Calculated properties

- PdIr3Y2Si4 (P-4m2): DFT (r2SCAN) absorption cross section per unit volume of a small sphere in water from 400 to 700 nm 23 μm²/μm³, absorption cross section per unit volume of a small sphere in water from 700 to 1350 nm 5.3 μm²/μm³
- Zn2Rh7Ba3 (R-3m): DFT (r2SCAN) absorption cross section per unit volume of a small sphere in water from 400 to 700 nm 17 μm²/μm³, absorption cross section per unit volume of a small sphere in water from 700 to 1350 nm 4.5 μm²/μm³
- GaRuCrTi (F-43m): DFT (r2SCAN) absorption cross section per unit volume of a small sphere in water from 400 to 700 nm 6.8 μm²/μm³, absorption cross section per unit volume of a small sphere in water from 700 to 1350 nm 1.7 μm²/μm³
- Ag10In6Ga (P-31m): DFT (r2SCAN) absorption cross section per unit volume of a small sphere in water from 400 to 700 nm 11 μm²/μm³, absorption cross section per unit volume of a small sphere in water from 700 to 1350 nm 2.4 μm²/μm³
- Ca2PtGa (R3m): r²SCAN+rVV10 absorption cross section per unit volume of a small sphere in water from 400 to 700 nm 44 μm²/μm³, absorption cross section per unit volume of a small sphere in water from 700 to 1350 nm 8.7 μm²/μm³
- Ti6C2O2N (C2/m): DFT (r2SCAN) absorption cross section per unit volume of a small sphere in water from 400 to 700 nm 24 μm²/μm³, absorption cross section per unit volume of a small sphere in water from 700 to 1350 nm 5.0 μm²/μm³
- PtRh (R-3m): DFT (r2SCAN) absorption cross section per unit volume of a small sphere in water from 400 to 700 nm 7.8 μm²/μm³, absorption cross section per unit volume of a small sphere in water from 700 to 1350 nm 1.5 μm²/μm³
- SrCuSn6 (P4/mmm): DFT (r2SCAN) absorption cross section per unit volume of a small sphere in water from 400 to 700 nm 12 μm²/μm³, absorption cross section per unit volume of a small sphere in water from 700 to 1350 nm 3.1 μm²/μm³
- Sn3Rh2NiScLa2 (Amm2): DFT (r2SCAN) absorption cross section per unit volume of a small sphere in water from 400 to 700 nm 13 μm²/μm³, absorption cross section per unit volume of a small sphere in water from 700 to 1350 nm 4.1 μm²/μm³
- TiZr2N (Immm): DFT (r2SCAN) absorption cross section per unit volume of a small sphere in water from 400 to 700 nm 15 μm²/μm³, absorption cross section per unit volume of a small sphere in water from 700 to 1350 nm 5.2 μm²/μm³
- AgPt2Sr4 (R-3m): DFT (r2SCAN) absorption cross section per unit volume of a small sphere in water from 400 to 700 nm 28 μm²/μm³, absorption cross section per unit volume of a small sphere in water from 700 to 1350 nm 8.9 μm²/μm³
- AlNi5Te2 (I4/mmm): r²SCAN+rVV10 absorption cross section per unit volume of a small sphere in water from 400 to 700 nm 21 μm²/μm³, absorption cross section per unit volume of a small sphere in water from 700 to 1350 nm 3.7 μm²/μm³
- Ga3MgBa2Ge4 (P-4m2): DFT (r2SCAN) absorption cross section per unit volume of a small sphere in water from 400 to 700 nm 11 μm²/μm³, absorption cross section per unit volume of a small sphere in water from 700 to 1350 nm 5.8 μm²/μm³
- Bi2Pd9Zr (P4/mmm): DFT (r2SCAN) absorption cross section per unit volume of a small sphere in water from 400 to 700 nm 13 μm²/μm³, absorption cross section per unit volume of a small sphere in water from 700 to 1350 nm 3.9 μm²/μm³
- Al2Cu5Pd (Pbam): DFT (r2SCAN) absorption cross section per unit volume of a small sphere in water from 400 to 700 nm 26 μm²/μm³, absorption cross section per unit volume of a small sphere in water from 700 to 1350 nm 1.9 μm²/μm³
- PdLaSr (Cmcm): r²SCAN+rVV10 absorption cross section per unit volume of a small sphere in water from 400 to 700 nm 32 μm²/μm³, absorption cross section per unit volume of a small sphere in water from 700 to 1350 nm 7.9 μm²/μm³
- C26H22N6S8 (P-1): r²SCAN+rVV10 absorption cross section per unit volume of a small sphere in water from 400 to 700 nm 5.8 μm²/μm³, absorption cross section per unit volume of a small sphere in water from 700 to 1350 nm 2.8 μm²/μm³
- InCr8Ta3 (P3m1): DFT (r2SCAN) absorption cross section per unit volume of a small sphere in water from 400 to 700 nm 8.6 μm²/μm³, absorption cross section per unit volume of a small sphere in water from 700 to 1350 nm 3.4 μm²/μm³
- Pt8Cu2Sb (C2/m): DFT (r2SCAN) absorption cross section per unit volume of a small sphere in water from 400 to 700 nm 15 μm²/μm³, absorption cross section per unit volume of a small sphere in water from 700 to 1350 nm 3.3 μm²/μm³
- Nb2Ge (I4/mcm): DFT (r2SCAN) absorption cross section per unit volume of a small sphere in water from 400 to 700 nm 13 μm²/μm³, absorption cross section per unit volume of a small sphere in water from 700 to 1350 nm 4.8 μm²/μm³
- Al3NbHf4 (P4/mmm): DFT (r2SCAN) absorption cross section per unit volume of a small sphere in water from 400 to 700 nm 10 μm²/μm³, absorption cross section per unit volume of a small sphere in water from 700 to 1350 nm 3.0 μm²/μm³
- Zn4Mg4Ba (P42/nmc): DFT (r2SCAN) absorption cross section per unit volume of a small sphere in water from 400 to 700 nm 15 μm²/μm³, absorption cross section per unit volume of a small sphere in water from 700 to 1350 nm 4.1 μm²/μm³
- LaRhPd2Ga4 (R-3m): DFT (r2SCAN) absorption cross section per unit volume of a small sphere in water from 400 to 700 nm 20 μm²/μm³, absorption cross section per unit volume of a small sphere in water from 700 to 1350 nm 5.8 μm²/μm³
- LaZnSn (P-6m2): DFT (r2SCAN) absorption cross section per unit volume of a small sphere in water from 400 to 700 nm 14 μm²/μm³, absorption cross section per unit volume of a small sphere in water from 700 to 1350 nm 4.2 μm²/μm³
- Al2Fe (Cmcm): DFT (r2SCAN) absorption cross section per unit volume of a small sphere in water from 400 to 700 nm 11 μm²/μm³, absorption cross section per unit volume of a small sphere in water from 700 to 1350 nm 5.2 μm²/μm³
- Fe2Co (Cmmm): DFT (r2SCAN) absorption cross section per unit volume of a small sphere in water from 400 to 700 nm 15 μm²/μm³, absorption cross section per unit volume of a small sphere in water from 700 to 1350 nm 5.6 μm²/μm³
- Y2NiSb4 (P-4m2): r²SCAN+rVV10 absorption cross section per unit volume of a small sphere in water from 400 to 700 nm 20 μm²/μm³, absorption cross section per unit volume of a small sphere in water from 700 to 1350 nm 5.0 μm²/μm³
- Sr2ZnSnN (P21/m): r²SCAN+rVV10 absorption cross section per unit volume of a small sphere in water from 400 to 700 nm 18 μm²/μm³, absorption cross section per unit volume of a small sphere in water from 700 to 1350 nm 4.7 μm²/μm³
- SnZr2C MAX phase (P63/mmc): DFT (r2SCAN) absorption cross section per unit volume of a small sphere in water from 400 to 700 nm 14 μm²/μm³, absorption cross section per unit volume of a small sphere in water from 700 to 1350 nm 6.7 μm²/μm³
- LaNiPd (P-6m2): DFT (r2SCAN) absorption cross section per unit volume of a small sphere in water from 400 to 700 nm 13 μm²/μm³, absorption cross section per unit volume of a small sphere in water from 700 to 1350 nm 4.4 μm²/μm³
- Cu2NpGe2 (I4/mmm): DFT (r2SCAN) absorption cross section per unit volume of a small sphere in water from 400 to 700 nm 15 μm²/μm³, absorption cross section per unit volume of a small sphere in water from 700 to 1350 nm 5.2 μm²/μm³
- In5CoZr (P4/mmm): DFT (r2SCAN) absorption cross section per unit volume of a small sphere in water from 400 to 700 nm 11 μm²/μm³, absorption cross section per unit volume of a small sphere in water from 700 to 1350 nm 5.4 μm²/μm³